Simulation summary

Fe2PtNi9 (Cmmm), -1.6% uniaxial strain along [100]
functional: GGA-PBEsol
longest Pt–neighbour distance in the first coordination sphere: 2.559 Å
⟨ε$_{⊥}$⟩: 0.482 %